Simulation summary

Ta₀.₆₁Ge₀.₃₉O₂.₃₀₅ glass by r2SCAN+rVV10 (remark: a learned potential made the glass) => volumetric mass density 6.078 g/cm³, modulus of elasticity in tension 76.2 GPa, average cation coordination number 5.06, mean bond length 1.884 Å, energy of formation from the elements -2.56 eV/atom
amorphous Ge20S46Te34 by r2SCAN+rVV10 (remark: a learned potential made the glass) => volumetric mass density 3.936 g/cm³, modulus of elasticity in tension 17.6 GPa, average number of nearest neighbors per atom 2.44, mean bond length 2.396 Å, energy of formation from the elements -0.126 eV/atom
amorphous Ga52Ge28Si20 oxide by r2SCAN+rVV10 (remark: a learned potential made the glass) => volumetric mass density 4.085 g/cm³, modulus of elasticity in tension 70.2 GPa, average cation coordination number 4.34, mean bond length 1.810 Å, energy of formation from the elements -2.08 eV/atom
amorphous Fe84B11Co5 by r2SCAN (remark: a learned potential made the glass) => volumetric mass density 7.540 g/cm³, average number of nearest neighbors per atom 12.4, mean bond length 2.524 Å, energy of formation from the elements 0.0776 eV/atom
Ge₃₂Se₆₈ glass by r2SCAN+rVV10 (remark: a learned potential made the glass) => volumetric mass density 4.142 g/cm³, modulus of elasticity in tension 15.6 GPa, average number of nearest neighbors per atom 2.64, mean bond length 2.380 Å, energy of formation from the elements -0.193 eV/atom
Zn₀.₆₆In₀.₃₄O₁.₁₇ glass by r2SCAN+rVV10 (remark: a learned potential made the glass) => volumetric mass density 6.092 g/cm³, modulus of elasticity in tension 94.6 GPa, average cation coordination number 4.61, mean bond length 2.053 Å, energy of formation from the elements -1.62 eV/atom
Ta₀.₉₄Pb₀.₀₆O₂.₄₁ glass by r2SCAN+rVV10 (remark: a learned potential made the glass) => volumetric mass density 7.384 g/cm³, modulus of elasticity in tension 82.4 GPa, average cation coordination number 5.57, mean bond length 1.992 Å, energy of formation from the elements -2.96 eV/atom
SiOxNy glass (N/(N+O) = 0.6) by r2SCAN+rVV10 (remark: a learned potential made the glass) => volumetric mass density 2.769 g/cm³, modulus of elasticity in tension 178 GPa, average cation coordination number 4.00, mean bond length 1.706 Å, energy of formation from the elements -1.70 eV/atom
Si₀.₅₁B₀.₂₅Al₀.₂₄O₁.₇₅₅ glass by r2SCAN+rVV10 (remark: a learned potential made the glass) => volumetric mass density 2.234 g/cm³, modulus of elasticity in tension 62.1 GPa, average cation coordination number 3.77, mean bond length 1.605 Å, energy of formation from the elements -2.88 eV/atom
amorphous Fe87B13 by r2SCAN (remark: a learned potential made the glass) => volumetric mass density 7.465 g/cm³, average number of nearest neighbors per atom 12.4, mean bond length 2.515 Å, energy of formation from the elements 0.0670 eV/atom
amorphous La80Ti20 oxide by r2SCAN+rVV10 (remark: a learned potential made the glass) => volumetric mass density 5.896 g/cm³, modulus of elasticity in tension 83.2 GPa, average cation coordination number 6.39, mean bond length 2.378 Å, energy of formation from the elements -3.66 eV/atom
Ge₀.₂₅Se₀.₇₅ glass by r2SCAN+rVV10 (remark: a learned potential made the glass) => volumetric mass density 4.180 g/cm³, modulus of elasticity in tension 14.7 GPa, average number of nearest neighbors per atom 2.50, mean bond length 2.375 Å, energy of formation from the elements -0.138 eV/atom
amorphous As27Ge18Si14Te33.6Se7.4 by a learned potential => volumetric mass density 4.668 g/cm³, number of atoms per unit volume 32.70 atoms/nm³, average number of nearest neighbors per atom 2.943
amorphous Ta80Bi20 oxide by r2SCAN+rVV10 (remark: a learned potential made the glass) => volumetric mass density 7.810 g/cm³, modulus of elasticity in tension 82.6 GPa, average cation coordination number 5.67, mean bond length 2.033 Å, energy of formation from the elements -2.78 eV/atom
Ge₁₈Sb₈Se₇₄ glass by r2SCAN+rVV10 (remark: a learned potential made the glass) => volumetric mass density 4.396 g/cm³, modulus of elasticity in tension 15.5 GPa, average number of nearest neighbors per atom 2.45, mean bond length 2.426 Å, energy of formation from the elements -0.132 eV/atom
amorphous Ge30Te45Se25 by r2SCAN+rVV10 (remark: a learned potential made the glass) => volumetric mass density 4.965 g/cm³, modulus of elasticity in tension 18.5 GPa, average number of nearest neighbors per atom 2.66, mean bond length 2.563 Å, energy of formation from the elements -0.0367 eV/atom
glassy Co₁₃Fe₆₇Ta₂₀ by r2SCAN (remark: a learned potential made the glass) => volumetric mass density 10.40 g/cm³, average number of nearest neighbors per atom 12.7, mean bond length 2.655 Å, energy of formation from the elements 0.103 eV/atom
Si₀.₅₃Y₀.₂₅Al₀.₂₂O₁.₇₆₅ glass by r2SCAN+rVV10 (remark: a learned potential made the glass) => volumetric mass density 3.316 g/cm³, modulus of elasticity in tension 88.9 GPa, average cation coordination number 4.74, mean bond length 1.903 Å, energy of formation from the elements -3.24 eV/atom
Ge₁₃S₃₁Se₅₆ glass by r2SCAN+rVV10 (remark: a learned potential made the glass) => volumetric mass density 3.556 g/cm³, modulus of elasticity in tension 10.1 GPa, average number of nearest neighbors per atom 2.26, mean bond length 2.290 Å, energy of formation from the elements -0.0326 eV/atom
Hf₀.₄₆Ta₀.₃₈Lu₀.₁₆O₂.₁₁ glass by r2SCAN+rVV10 (remark: a learned potential made the glass) => volumetric mass density 8.723 g/cm³, modulus of elasticity in tension 119 GPa, average cation coordination number 6.14, mean bond length 2.079 Å, energy of formation from the elements -3.45 eV/atom
Ge₁₀S₁₀Sb₂₅Se₅₅ glass by r2SCAN+rVV10 (remark: a learned potential made the glass) => volumetric mass density 4.674 g/cm³, modulus of elasticity in tension 18.5 GPa, average number of nearest neighbors per atom 2.54, mean bond length 2.520 Å, energy of formation from the elements -0.184 eV/atom
amorphous Ge24As18S58 by a learned potential => volumetric mass density 2.927 g/cm³, number of atoms per unit volume 35.60 atoms/nm³, average number of nearest neighbors per atom 2.66
Ag₁₅Sb₃₅Se₅₀ glass by r2SCAN+rVV10 (remark: a learned potential made the glass) => volumetric mass density 5.844 g/cm³, modulus of elasticity in tension 24.6 GPa, average number of nearest neighbors per atom 3.32, mean bond length 2.707 Å, energy of formation from the elements -0.137 eV/atom
Ti₀.₆₂Bi₀.₃₈O₁.₈₁ glass by r2SCAN+rVV10 (remark: a learned potential made the glass) => volumetric mass density 6.130 g/cm³, modulus of elasticity in tension 87.3 GPa, average cation coordination number 5.65, mean bond length 2.103 Å, energy of formation from the elements -2.65 eV/atom
amorphous Sb55As12S17Se16 by r2SCAN+rVV10 (remark: a learned potential made the glass) => volumetric mass density 5.313 g/cm³, modulus of elasticity in tension 26.7 GPa, average number of nearest neighbors per atom 2.75, mean bond length 2.689 Å, energy of formation from the elements -0.0333 eV/atom
B₀.₅₆Y₀.₂₄Si₀.₂O₁.₆ glass by r2SCAN+rVV10 (remark: a learned potential made the glass) => volumetric mass density 3.013 g/cm³, modulus of elasticity in tension 60.7 GPa, average cation coordination number 4.19, mean bond length 1.801 Å, energy of formation from the elements -2.95 eV/atom
glassy B₆Co₈₇Hf₇ by r2SCAN (remark: a learned potential made the glass) => volumetric mass density 9.487 g/cm³, average number of nearest neighbors per atom 12.4, mean bond length 2.517 Å, energy of formation from the elements 0.0247 eV/atom
amorphous Ga24Ge5Se71 by r2SCAN+rVV10 (remark: a learned potential made the glass) => volumetric mass density 4.513 g/cm³, modulus of elasticity in tension 22.9 GPa, average number of nearest neighbors per atom 2.80, mean bond length 2.412 Å, energy of formation from the elements -0.350 eV/atom
As₆Ga₂₀Ge₂₅Se₄₉ glass by r2SCAN+rVV10 (remark: a learned potential made the glass) => volumetric mass density 4.789 g/cm³, modulus of elasticity in tension 34.9 GPa, average number of nearest neighbors per atom 3.16, mean bond length 2.471 Å, energy of formation from the elements -0.309 eV/atom
Si₀.₃₈Y₀.₃₇B₀.₂₅O₁.₆₉ glass by r2SCAN+rVV10 (remark: a learned potential made the glass) => volumetric mass density 3.518 g/cm³, modulus of elasticity in tension 80.6 GPa, average cation coordination number 4.77, mean bond length 1.959 Å, energy of formation from the elements -3.21 eV/atom
Zr₀.₅La₀.₂₅Ti₀.₂₅O₁.₈₇₅ glass by r2SCAN+rVV10 (remark: a learned potential made the glass) => volumetric mass density 5.432 g/cm³, modulus of elasticity in tension 122 GPa, average cation coordination number 6.54, mean bond length 2.209 Å, energy of formation from the elements -3.64 eV/atom
Mg₀.₄₅Al₀.₄₀₅Si₀.₁₄₅O₁.₃₄₈ glass by a learned potential => volumetric mass density 2.809 g/cm³, number of atoms per unit volume 83.62 atoms/nm³, average cation coordination number 4.451